Simulation summary

formula  system  functional  average distance between the defect B atom and 3 neighboring O atoms [Å]
magnesium oxide (MgO)  boron substitutional on magnesium (BMg), charge state 0, C_3v symmetry  RPBE at r2SCAN's lattice  1.549